N at the [1-10] Σ19 (116) symmetric tilt grain boundary in bcc Mo, areal solute density 1/0.61 nm⁻²
functional: RPBE
remark: only its sign in r2SCAN was checked against measurements
Rice-Wang embrittlement energy per solute atom, signed negative for embrittlers and positive for cohesion enhancers, solute not redistributed after cleavage: -0.53 eV

interfacial B in the Ir(111)/Ti-TiN(111) coincidence interface (Ti-terminated TiN), interfacial solute density of one atom per 1.02 nm², 16:13 surface cells in coincidence at 13.9°, TiN side strained by 0.8% and 0.8%
functional: PBEsol
remark: the same calculation in r2SCAN missed its lab check; an idealized interface, with no sites tried inside the TiN; the conductor would break within itself first
Rice-Wang embrittlement energy per solute atom, signed negative for embrittlers and positive for cohesion enhancers, solute ending up on the Ir fracture surface: -0.38 eV

H at the coincidence interface of Mo(110) with Ru(0001), one solute atom per 1.05 nm², matched at 15:16 surface cells, rotated by 24.7°, Ru strained by 3% and 0.9%
functional: RPBE
remark: the same calculation in r2SCAN missed its lab check; an idealized interface, with no sites tried inside the Ru
Rice-Wang embrittlement energy per solute atom, signed negative for embrittlers and positive for cohesion enhancers, solute ending up on the Ru fracture surface: -0.73 eV

interstitial N at the coherent interface of C54 TiSi2(001) with O-terminated α-quartz SiO2(0001), one solute atom per 0.59 nm², matched at 1:1 surface cells, rotated by 0.1°, SiO2 strained by -2.9% and -3.4%, with a the shortest axis and c the longest
functional: RPBE
remark: the same calculation in r2SCAN missed its lab check; an idealized interface, with no sites tried inside the SiO2; the conductor would break within itself first; the fracture surfaces are metastable; the bare oxygen-rich face may have a lower form
Δ(2γ_int) per solute atom in the Rice-Wang model, solute on the TiSi$_{2}$ fracture surface (negative = embrittling): 0.11 eV

interfacial Sn in the Mo(110)/Si$_{3}$N$_{4}$(0001) coincidence interface (beta polymorph of Si$_{3}$N$_{4}$), interfacial solute density of one atom per 1.05 nm², 15:2 surface cells in coincidence at 19.5°, Si$_{3}$N$_{4}$ side strained by 3.6% and 1.5%
functional: RPBE
remark: the same calculation in r2SCAN missed its lab check; an idealized interface, with no sites tried inside the Si3N4; the fracture surfaces are metastable
Rice-Wang embrittlement energy per solute atom, signed negative for embrittlers and positive for cohesion enhancers, solute ending up on the Mo fracture surface: -1.24 eV

interstitial B solute at the symmetric tilt grain boundary of C11b WSi$_{2}$ with boundary plane (112) and tilt axis [1-10], areal solute density 1/0.82 nm⁻²
functional: RPBE
remark: not checked against measurements
Δ(2γ_int) per solute atom in the Rice-Wang model, solute at its most stable site on either fracture surface (negative = embrittling): -0.47 eV

Mo at the coincidence interface of Ru(0001) with Al-terminated α-Al2O3(0001), interfacial solute density of one atom per 0.76 nm², 3:1 surface cells in coincidence at 30°, Al$_{2}$O$_{3}$ side strained by -1.6% and -1.6%
functional: PBEsol
remark: the same calculation in r2SCAN missed its lab check; an idealized interface, with no sites tried inside the Al2O3; the cell's two interfaces act on each other across the thin layer
Rice-Wang embrittlement energy per solute atom, signed negative for embrittlers and positive for cohesion enhancers, solute ending up on the Ru fracture surface: 0.04 eV

hafnium at the coincidence-lattice interface between the (111) face of Cu and the (0001) face of Ru, one impurity atom per 0.72 nm², near-coincidence match of 13:12 surface cells, in-plane rotation 16.1°, misfit accommodated by straining the ruthenium -2.7% and -2.7%
functional: PBEsol
remark: the same calculation in r2SCAN missed its lab check; an idealized interface, with no sites tried inside the Ru; the conductor would break within itself first
Rice-Wang embrittlement energy per solute atom, signed negative for embrittlers and positive for cohesion enhancers, solute ending up on the Cu fracture surface: 0.67 eV

interfacial Sc in the Al(111)/Ti-TiN(111) coincidence interface (Ti-terminated TiN), interfacial solute density of one atom per 0.90 nm², 13:12 surface cells in coincidence at 16.1°, TiN side strained by -1.7% and -1.7%
functional: PBEsol
remark: the same calculation in r2SCAN missed its lab check; an idealized interface, with no sites tried inside the TiN; the fracture surfaces are metastable; the conductor would break within itself first
Δ(2γ_int) per solute atom in the Rice-Wang model, solute on the TiN fracture surface (negative = embrittling): 1.40 eV

Cu substituting for Al at the coincidence interface of Al3Sc(111) with Ti-terminated TiN(111), one solute atom per 0.87 nm², matched at 1:4 surface cells, rotated by 0°, TiN strained by -3.4% and -3.4%
functional: r2SCAN
remark: this method missed its lab check; an idealized interface, with no sites tried inside the TiN; the conductor would break within itself first
Δ(2γ_int) per solute atom in the Rice-Wang model, solute on the Al$_{3}$Sc fracture surface (negative = embrittling): 0.27 eV
solute-induced change in the work of separation per unit area, with the solute left on the Al$_{3}$Sc fracture surface: 0.05 J/m2

Ag replacing Ti at the (011) twin boundary in C54-phase TiSi$_{2}$, 1.13 nm² of boundary area per solute atom, cell axes in order of increasing length a, b, c
functional: RPBE
remark: not checked against measurements; the fracture surfaces are metastable
Δ(2γ_int) per solute atom in the Rice-Wang model, solute at its most stable site on either fracture surface (negative = embrittling): -1.82 eV

S substituting for Al at the Σ3 (111)[1-10] symmetric tilt grain boundary in NiAl with the CsCl structure, areal solute density 1/0.57 nm⁻²
functional: RPBE
remark: not checked against measurements
Rice-Wang embrittlement energy per solute atom, signed negative for embrittlers and positive for cohesion enhancers, solute not redistributed after cleavage: -1.88 eV

P-decorated coherent Rh(111)/Ru(0001) interface, one impurity atom per 0.75 nm², near-coincidence match of 1:1 surface cells, in-plane rotation 0°, misfit accommodated by straining the ruthenium -0.6% and -0.6%
functional: PBEsol
remark: the same calculation in r2SCAN missed its lab check; an idealized interface, with no sites tried inside the Ru; the conductor would break within itself first
Rice-Wang embrittlement energy per solute atom, signed negative for embrittlers and positive for cohesion enhancers, solute ending up on the Rh fracture surface: -1.69 eV

Al solute at the (11-21)[1-100] symmetrical tilt grain boundary in hcp Ru, areal solute density 1/0.84 nm⁻²
functional: r2SCAN
remark: only its sign was checked against measurements; the host has moments that may be an artifact
Δ(2γ_int) per solute atom in the Rice-Wang model, solute at its most stable site on either fracture surface (negative = embrittling): -0.81 eV
segregation-induced change in ideal work of fracture per unit area, solute at its most stable site on either fracture surface: -0.15 J/m2

O impurity at the Σ5 (310)[001] symmetric tilt grain boundary in face-centered cubic Cu, areal solute density 1/0.81 nm⁻²
functional: PBEsol
remark: only its sign in r2SCAN was checked against measurements
Δ(2γ_int) per solute atom in the Rice-Wang model, solute at its most stable site on either fracture surface (negative = embrittling): -1.25 eV

interstitial N at the coincidence interface of tetragonal WSi2(110) with N-terminated TiN(111), one solute atom per 0.71 nm², matched at 4:9 surface cells, rotated by 0.2°, TiN strained by 1.2% and 0.4%
functional: r2SCAN
remark: this method missed its lab check; an idealized interface, with no sites tried inside the TiN; the fracture surfaces are metastable
Δ(2γ_int) per solute atom in the Rice-Wang model, solute on the TiN fracture surface (negative = embrittling): 1.22 eV
solute-induced change in the work of separation per unit area, with the solute left on the TiN fracture surface: 0.28 J/m2

H solute atom in the Σ9 (114)/[1-10] symmetric tilt GB of face-centred cubic Rh, areal solute density 1/1.23 nm⁻²
functional: PBEsol
remark: only its sign in r2SCAN was checked against measurements; the fracture surfaces are metastable
Δ(2γ_int) per solute atom in the Rice-Wang model, solute at its most stable site on either fracture surface (negative = embrittling): -0.65 eV

Cu at the Ru(0001)/Si-terminated 3C-SiC(111) coincidence interface, interfacial solute density of one atom per 0.76 nm², 4:3 surface cells in coincidence at 30°, SiC side strained by 1.4% and 1.4%
functional: r2SCAN
remark: this method missed its lab check; an idealized interface, with no sites tried inside the SiC
Rice-Wang embrittlement energy per solute atom, signed negative for embrittlers and positive for cohesion enhancers, solute ending up on the Ru fracture surface: -0.19 eV
change in work of separation per unit area (solute on the Ru fracture surface): -0.04 J/m2

interstitial B at the coincidence interface of Si-terminated CoSi2(111) with β-Si3N4(0001), one solute atom per 0.49 nm², matched at 4:1 surface cells, rotated by 0°, Si3N4 strained by -1.2% and -1.2%
functional: PBEsol
remark: the same calculation in r2SCAN missed its lab check; an idealized interface, with no sites tried inside the Si3N4; the fracture surfaces are metastable
Δ(2γ_int) per solute atom in the Rice-Wang model, solute on the CoSi$_{2}$ fracture surface (negative = embrittling): -0.47 eV

substitutional Sb on Si sites at the WSi$_{2}$(110)/TaN(0001) interface (tetragonal WSi$_{2}$, Ta-terminated WC-type TaN), interfacial solute density of one atom per 0.71 nm², 4:9 surface cells in coincidence at 0.2°, TaN side strained by 3.1% and 2.3%
functional: RPBE
remark: the same calculation in r2SCAN missed its lab check; an idealized interface, with no sites tried inside the TaN; the conductor would break within itself first
Δ(2γ_int) per solute atom in the Rice-Wang model, solute on the WSi$_{2}$ fracture surface (negative = embrittling): -2.43 eV

F-decorated coherent Ir(111)/Ru(0001) interface, one impurity atom per 0.77 nm², near-coincidence match of 1:1 surface cells, in-plane rotation 0°, misfit accommodated by straining the ruthenium 0.5% and 0.5%
functional: r2SCAN
remark: this method missed its lab check; an idealized interface, with no sites tried inside the Ru; the conductor would break within itself first
Rice-Wang embrittlement energy per solute atom, signed negative for embrittlers and positive for cohesion enhancers, solute ending up on the Ru fracture surface: -4.60 eV
change in work of separation per unit area (solute on the Ru fracture surface): -0.96 J/m2

sulfur at the coincidence-lattice interface between the (111) face of Ir and the (0001) face of Ti, one impurity atom per 1.02 nm², near-coincidence match of 16:13 surface cells, in-plane rotation 13.9°, misfit accommodated by straining the titanium 2.7% and 2.7%
functional: r2SCAN
remark: this method missed its lab check; an idealized interface, with no sites tried inside the Ti; the interface's composition is only metastable; a lower structure may exist; a lower, rearranged form isn't counted; the conductor would break within itself first
Rice-Wang embrittlement energy per solute atom, signed negative for embrittlers and positive for cohesion enhancers, solute ending up on the Ti fracture surface: -4.68 eV
change in work of separation per unit area (solute on the Ti fracture surface): -0.73 J/m2

P substituting for Ir at the Σ3 (111)[1-10] symmetric tilt grain boundary in IrAl with the CsCl structure, areal solute density 1/0.62 nm⁻²
functional: PBEsol
remark: not checked against measurements; the fracture surfaces are metastable
Rice-Wang embrittlement energy per solute atom, signed negative for embrittlers and positive for cohesion enhancers, solute not redistributed after cleavage: -2.15 eV

N at the coincidence interface of Rh(111) with N-terminated WC-type TaN(0001), interfacial solute density of one atom per 1.00 nm², 16:13 surface cells in coincidence at 13.9°, TaN side strained by 1.5% and 1.5%
functional: RPBE
remark: the same calculation in r2SCAN missed its lab check; an idealized interface, with no sites tried inside the TaN; the fracture surfaces are metastable
Rice-Wang embrittlement energy per solute atom, signed negative for embrittlers and positive for cohesion enhancers, solute ending up on the Rh fracture surface: -1.79 eV